DFT results

Q: What does DFT-PBEsol give for Rh2Ru (space group I4/mmm)?
A: The density of states within about 0.2 eV of the Fermi level is 0.947 states/eV per atom and the mean Fermi velocity is 5.617 10⁵ m/s.

Q: What does r2SCAN+rVV10 give for a RhV(101) slab (space group P4/mmm) (6.5 Å thick layer)?
A: The density of states within about 0.2 eV of the Fermi level is 1.133 states/eV per atom.

Task: estimate the DFT (r2SCAN) result for a Ga3La3Ge(010) slab (space group Imm2) (8.8 Å thick layer).
Answer: density of states within about 0.2 eV of the Fermi level 0.778 states/eV per atom

Q: What does hybrid DFT (HSE06) give for a Ti2HfSi2(101) slab (space group P4/mbm) (6.0 Å thick layer)?
A: The density of states within about 0.2 eV of the Fermi level is 0.412 states/eV per atom.

Q: What does DFT (r2SCAN) give for a Cr3W(110) slab (space group Fm-3m) (10.3 Å thick layer)?
A: The density of states within about 0.2 eV of the Fermi level is 0.825 states/eV per atom.

Q: What does r2SCAN+rVV10 give for an AgPd2Sc4(0001) slab (space group R-3m) (22.2 Å thick layer)?
A: The density of states within about 0.2 eV of the Fermi level is 0.830 states/eV per atom.

Q: What does DFT (r2SCAN) give for VIr3 (space group P63/mmc)?
A: The density of states within about 0.2 eV of the Fermi level is 0.373 states/eV per atom.

Task: estimate the hybrid DFT (HSE06) result for the (110) surface of Mg4La2PtAg (space group Amm2) (5.8 Å film).
Answer: density of states within about 0.2 eV of the Fermi level 0.597 states/eV per atom

Q: What does DFT-PBEsol give for a Pd13Rh2(010) slab (space group P-1) (11.6 Å thick layer)?
A: The density of states within about 0.2 eV of the Fermi level is 2.063 states/eV per atom and the largest spin moment on one atom is 0.000 μB.

Task: estimate the DFT (LDA) result for an AlB2-type hafnium diboride(11-20) slab (space group P6/mmm) (6.3 Å thick layer).
Answer: density of states within about 0.2 eV of the Fermi level 0.376 states/eV per atom

Q: What does DFT (r2SCAN) give for SnCdSe2 (space group P4/mmm)?
A: The density of states within about 0.2 eV of the Fermi level is 0.170 states/eV per atom and the mean Fermi velocity is 7.579 10⁵ m/s.

Task: estimate the DFT-PBEsol result for a thin (10-10)-oriented layer of PtCo (approximately 9 Å thick, with Al on the outermost Pt sites).
Answer: density of states within about 0.2 eV of the Fermi level 0.966 states/eV per atom, spin polarisation near the Fermi level -48.85 % and largest spin moment on one atom 1.868 μB

Task: estimate the DFT (r2SCAN) result for the (101) surface of Ta4PtNi (space group P4/mcc) (5.9 Å film).
Answer: density of states within about 0.2 eV of the Fermi level 1.036 states/eV per atom

Q: What does r2SCAN+rVV10+SOC give for Al3GaLa (space group I4mm)?
A: The density of states within about 0.2 eV of the Fermi level is 0.494 states/eV per atom.

Task: estimate the DFT (r2SCAN) result for a Ni3Co4Fe(11-20) slab (space group R3m) (6.1 Å thick layer).
Answer: density of states within about 0.2 eV of the Fermi level 0.832 states/eV per atom, spin polarisation near the Fermi level -67.14 % and largest spin moment on one atom 3.271 μB

Q: What does r2SCAN+SOC give for Ti3Te4 (space group C2/m)?
A: The density of states within about 0.2 eV of the Fermi level is 0.846 states/eV per atom.